Calculated properties

When a surface Ni atom (bonded to 6 Si, and to Zn of the adsorbate; 1.3 Å below the adsorbate-free surface's top heavy atom) beside reacted ZnMe2 (split into CH3Zn (on Ni and Si) and CH3 (on Si)) on bare NiSi(010), in the setting Pnma, whose b is the shortest axis (coverage 0.89 per nm²) is calculated with r2SCAN+rVV10 (remark: the thin slab distorts; the surface is metastable, as it has a lower form; other products may be lower), the smallest bond length d(Ni–Si) is 2.32 angstrom, the d_max(Ni–Si) is 2.50 angstrom and the d(Ni–Zn_ads) is 2.76 angstrom.